Simulation summary

Te2As2S (space group R-3m) by rVV10 => average electron effective mass 0.08 m_e